Crystal & Symmetry & System & Method & Remark & Result & observed \\
\hline
MgTeO4 & No. 82 & - & DFT (PBEsol) & - & mean electronic relative permittivity 2.307; long-wavelength refractive index (mean over directions) 1.519; birefringence (extraordinary less ordinary index) 0.013 & - \\
PbGe2Te3 & No. 8 & - & DFT (PBEsol) & doubtful & mean electronic relative permittivity 42.99; long-wavelength refractive index (mean over directions) 6.557 & - \\
SrBi2O6 & No. 162 & - & PBEsol+D3(BJ) & - & mean electronic relative permittivity 4.305; long-wavelength refractive index (mean over directions) 2.075; birefringence (extraordinary less ordinary index) -0.316 & - \\
HfSiO4 & No. 141 & - & DFT-LDA & - & mean electronic relative permittivity 3.969; long-wavelength refractive index (mean over directions) 1.992; birefringence (extraordinary less ordinary index) 0.054 & HfSiO4 (phase not stated): electronic permittivity = 3.8 \\
BaSrSb2O4Cl2 & No. 38 & - & r2SCAN+D3(BJ)-ATM & - & mean electronic relative permittivity 3.823; long-wavelength refractive index (mean over directions) 1.955 & - \\
Na4Ca4AsP3 & P-43m & - & HLE16 & - & mean electronic relative permittivity 4.944; long-wavelength refractive index (mean over directions) 2.223; birefringence (extraordinary less ordinary index) 0.000 & - \\
ScPdAs & F-43m & - & DFT (PBEsol) & doubtful & mean electronic relative permittivity 18.91; long-wavelength refractive index (mean over directions) 4.348 & - \\
CaO & - & at 8 GPa & DFT (PBEsol) & - & mean electronic relative permittivity 3.889; long-wavelength refractive index (mean over directions) 1.972; birefringence (extraordinary less ordinary index) 0.000 & CaO (Fm-3m) at ambient pressure: electronic permittivity = 3.28 (square of refractive index), refractive index = 1.83 (at 589.3 nm, 293 K) \\
NaCuSe & Cmcm & at 8 GPa & DFT-LDA & - & mean electronic relative permittivity 8.090; long-wavelength refractive index (mean over directions) 2.844 & - \\
Cs6Au2IBr3 & No. 5 & - & r2SCAN+D4 & - & mean electronic relative permittivity 2.813; long-wavelength refractive index (mean over directions) 1.677 & - \\
Cs2SnBrI3 & No. 71 & - & r2SCAN+D3(BJ)-ATM & doubtful & mean electronic relative permittivity 5.012; long-wavelength refractive index (mean over directions) 2.239 & - \\
Y3Lu3WO12 & R3 & - & DFT (PBEsol) & - & mean electronic relative permittivity 4.716; long-wavelength refractive index (mean over directions) 2.172; birefringence (extraordinary less ordinary index) -0.053 & - \\
B2PAs & I-42d & -4.5% uniaxial strain along [110] & EV93 & doubtful & mean electronic relative permittivity 9.447; long-wavelength refractive index (mean over directions) 3.074 & - \\
Li3GaI4 & No. 139 & - & HLE16 & - & mean electronic relative permittivity 3.998; long-wavelength refractive index (mean over directions) 2.000 & - \\
Sc6InAlN8 & R3m & - & DFT (PBEsol) & doubtful & mean electronic relative permittivity 10.38; mean lattice thermal conductivity at 300 K 11.35 W/(m K); lattice thermal conductivity across the c axis at 300 K 12.79 W/(m K); lattice thermal conductivity along the c axis at 300 K 8.481 W/(m K); mean lattice thermal conductivity at 300 K with a single isotope of each element 11.36 W/(m K); long-wavelength refractive index (mean over directions) 3.222 & - \\
YSF & P-6m2 & - & HLE16 & - & mean electronic relative permittivity 5.293; long-wavelength refractive index (mean over directions) 2.301; birefringence (extraordinary less ordinary index) 0.082 & - \\
In2O3 & Pbcn & +1.5% uniaxial strain along [010] & DFT (PBEsol) & doubtful & mean electronic relative permittivity 5.487; long-wavelength refractive index (mean over directions) 2.342 & unstrained In2O3 (Ia-3): electronic permittivity = 3.95; unstrained In2O3 (cubic, Tl2O3 type, Ia-3): refractive index = 2.08 (at 589.3 nm) \\
Ca2PdPtH8 & C2/m & - & DFT (r2SCAN) & - & mean electronic relative permittivity 5.757; long-wavelength refractive index (mean over directions) 2.399 & - \\
Mg2HgZnTe2Se2 & No. 25 & - & DFT (r2SCAN) & - & mean electronic relative permittivity 6.571; long-wavelength refractive index (mean over directions) 2.563 & - \\
Mg2ZrS4 & No. 12 & - & r2SCAN+D3(BJ)-ATM & - & mean electronic relative permittivity 5.731; long-wavelength refractive index (mean over directions) 2.394 & - \\
In2TeS4 & No. 87 & - & DFT (r2SCAN) & - & mean electronic relative permittivity 6.943; long-wavelength refractive index (mean over directions) 2.635 & - \\
K2Pt3Te4 & No. 69 & - & DFT (PBEsol) & doubtful & mean electronic relative permittivity 11.16; long-wavelength refractive index (mean over directions) 3.341 & - \\
NbIrPb & No. 216 & - & AK13 & doubtful & mean electronic relative permittivity 24.29; long-wavelength refractive index (mean over directions) 4.929 & - \\
Cs2Rb2OAt2 & No. 139 & - & SG4 & doubtful & mean electronic relative permittivity 3.313; long-wavelength refractive index (mean over directions) 1.820 & - \\
InAl4Sb5 & Imm2 & +3% biaxial strain in the (001) plane & DFT (r2SCAN) & doubtful & mean electronic relative permittivity 11.34; long-wavelength refractive index (mean over directions) 3.367 & - \\
AlInWO6 & No. 149 & under biaxial strain of -2% in the (10-10) plane & r2SCAN+D3(BJ) & - & mean electronic relative permittivity 5.207; long-wavelength refractive index (mean over directions) 2.282 & - \\
Cs2PoCl6 & No. 225 & - & DFT (r2SCAN) & - & mean electronic relative permittivity 3.027; long-wavelength refractive index (mean over directions) 1.740; birefringence (extraordinary less ordinary index) 0.000 & refractive index = 1.86 (cubic, at 589 nm) \\
NaZrO3 & No. 12 & - & DFT (r2SCAN) & - & mean electronic relative permittivity 3.558; long-wavelength refractive index (mean over directions) 1.886 & - \\
orthorhombic AgAlO2 & - & ε_[001] = +4.5%, uniaxial & r2SCAN+D4 & - & mean electronic relative permittivity 3.932; long-wavelength refractive index (mean over directions) 1.983 & - \\
SiCN2 & No. 31 & - & AM05 & - & mean electronic relative permittivity 5.546; long-wavelength refractive index (mean over directions) 2.355 & - \\
Ca2BrCl7 & No. 1 & - & DFT (PBEsol) & - & mean electronic relative permittivity 4.081; long-wavelength refractive index (mean over directions) 2.020 & - \\
Cs2SnSb2 & No. 72 & - & DFT (PBEsol) & doubtful & mean electronic relative permittivity 7.679; long-wavelength refractive index (mean over directions) 2.771 & - \\